r2SCAN+rVV10 gives a neutral In atom on Si's site in (2×1) phase of H-capped Si(001) (2.36 nm² cell) a mean length of the In atom's bonds to the host (in the top atomic layer) of 2.67 Å, a mean length of the In atom's bonds to the host (in the second atomic layer) of 2.62 Å, a mean length of the In atom's bonds to the host (in the third atomic layer (between the dimer rows)) of 2.57 Å, a mean length of the In atom's bonds to the host (in the third atomic layer (under a dimer row)) of 2.56 Å, a mean length of the In atom's bonds to the host (in the fourth atomic layer (between the dimer rows)) of 2.56 Å and a mean length of the In atom's bonds to the host (in the fourth atomic layer (under a dimer row)) of 2.52 Å.